pristine Si(100) in the p(2×2) asymmetric-dimer structure, one impact of a neutral 5 eV H atom, incident at 90° to the surface plane, undeflected path 1.79 and 0.84 Å from Si atoms at the top and 1.4 Å below it, respectively, target temperature 0 K, depth increasing inward from the highest host atom by r2SCAN molecular dynamics (remark: one trajectory, not a mean) -> projectile–nearest-atom separation at 104.1 fs 2.71 Å
clean Pt(111) surface, one impact of a neutral 6.8 eV Xe atom, 30° off-normal incidence, aimed along a line 1.38 Å from one top-layer Pt atom and 1.12 Å from another, substrate temperature 0 K, depths relative to the highest substrate atom, negative above it by r2SCAN molecular dynamics (remark: one trajectory, not a mean) -> projectile–nearest-atom separation at 1.3 fs 4.45 Å, projectile–nearest-atom separation at 24 fs 3.77 Å, projectile–nearest-atom separation at 44.4 fs 3.17 Å, projectile–nearest-atom separation at 65 fs 2.60 Å, projectile–nearest-atom separation at 87.8 fs 2.17 Å, projectile–nearest-atom separation at 93.5 fs 2.15 Å
fluorinated monoclinic HfO2(-111), with 18.3 F per nm², one impact of a neutral 25 eV Ar atom, incident along the normal, on a line that passes 1.14 Å from F 1.0 Å above the top and 1.30 Å from Hf 0.5 Å below the top, slab at 0 K, depths below the host's highest atom, negative above it by r2SCAN molecular dynamics (remark: one trajectory, not a mean) -> projectile–nearest-atom separation at 1.2 fs 3.25 Å, projectile–nearest-atom separation at 7.1 fs 2.65 Å, projectile–nearest-atom separation at 13.1 fs 2.10 Å, projectile–nearest-atom separation at 19.4 fs 1.74 Å, projectile–nearest-atom separation at 20.7 fs 1.73 Å, projectile–nearest-atom separation at 26.8 fs 1.97 Å
clean W(100) surface, one impact of a neutral 25 eV He atom, incident at 90° to the surface plane, undeflected path 1.36 and 1.23 Å from W atoms at the top and 1.5 Å below it, respectively, target temperature 0 K, depth increasing inward from the highest host atom by r2SCAN molecular dynamics (remark: one trajectory, not a mean) -> projectile–nearest-atom separation at 12.2 fs 1.34 Å, projectile–nearest-atom separation at 14.7 fs 1.20 Å, projectile–nearest-atom separation at 19.1 fs 1.12 Å, projectile–nearest-atom separation at 27.4 fs 1.68 Å, projectile–nearest-atom separation at 42.1 fs 1.34 Å, projectile–nearest-atom separation at 54.6 fs 1.28 Å
graphite(0001), one impact of a neutral 48 eV Ar atom, incident along the normal, on a line that passes 0.70 Å from C at the top and 0.72 Å from C at the top, slab at 0 K, depths below the host's highest atom, negative above it by r2SCAN molecular dynamics (remark: one trajectory, not a mean) -> projectile–nearest-atom separation at 0.9 fs 3.39 Å, projectile–nearest-atom separation at 5.1 fs 2.76 Å, projectile–nearest-atom separation at 9.4 fs 2.15 Å, projectile–nearest-atom separation at 14.1 fs 1.64 Å, projectile–nearest-atom separation at 17.3 fs 1.46 Å, projectile–nearest-atom separation at 21.5 fs 1.50 Å